Task: estimate the DFT (r2SCAN) result for Ti6IrCu [I4/mmm].
Answer: formation energy -0.28 eV/atom

Task: estimate the r2SCAN+rVV10 result for Cr2Se6ZnZr [#8].
Answer: formation energy -1.06 eV/atom

Q: What does r2SCAN+rVV10 give for As2Ga3Sb [#36]?
A: The formation energy is -0.34 eV/atom.

Task: estimate the r2SCAN+U result for Ni2O5Si [#14].
Answer: formation energy -1.66 eV/atom

Task: estimate the r2SCAN+U result for Mo2O5V [#9].
Answer: formation energy -2.12 eV/atom

Task: estimate the DFT (r2SCAN) result for Ru3O4 [P21/c].
Answer: formation energy -0.93 eV/atom

Task: estimate the r2SCAN+rVV10 result for Na2NbSe3 [#193].
Answer: formation energy -1.09 eV/atom

Q: What does DFT (PBEsol) give for Au7NiPd3 [#8]?
A: The formation energy is -0.04 eV/atom.

Task: estimate the DFT (r2SCAN) result for BRu2V [#11].
Answer: formation energy -0.38 eV/atom

Q: What does r2SCAN+rVV10 give for InSb2Tb [#156]?
A: The formation energy is -0.57 eV/atom.

Task: estimate the r2SCAN+rVV10 result for AsCu3O4 [#121] (no spin).
Answer: formation energy -0.75 eV/atom

Q: What does DFT (r2SCAN) give for MnN5Zr3 [#14]?
A: The formation energy is -1.44 eV/atom.

Q: What does DFT (r2SCAN) give for La2PtSe [#63]?
A: The formation energy is -1.71 eV/atom.

Q: What does r2SCAN+rVV10 give for K12BiInSn4O18 [Cm]?
A: The formation energy is -1.74 eV/atom.

Task: estimate the r2SCANh result for GaO8SbTi2 [#71].
Answer: formation energy -2.59 eV/atom

Q: What does r2SCAN+U give for SrFe5OsO11 [P63mc]?
A: The formation energy is -1.81 eV/atom.

Task: estimate the DFT (r2SCAN) result for ScAuSi [P63/mmc].
Answer: formation energy -0.74 eV/atom

Task: estimate the DFT (r2SCAN) result for AlMn2Pt [#6].
Answer: formation energy -0.55 eV/atom

Task: estimate the DFT (r2SCAN) result for CaAg2WS4 [P1].
Answer: formation energy -0.94 eV/atom

Task: estimate the DFT (r2SCAN) result for Ge6Nb [#63].
Answer: formation energy -0.02 eV/atom

Task: estimate the r2SCAN+rVV10 result for As5Rh3W [#116].
Answer: formation energy -0.24 eV/atom

Q: What does optB86b-vdW give for AsSeTe [#1]?
A: The formation energy is 0.01 eV/atom.

Task: estimate the DFT (r2SCAN) result for CrMo4N3TiZr2 [#123].
Answer: formation energy -0.97 eV/atom

Q: What does DFT (r2SCAN) give for calcium borohydride (Ca(BH4)2) [#118]?
A: The formation energy is -0.37 eV/atom.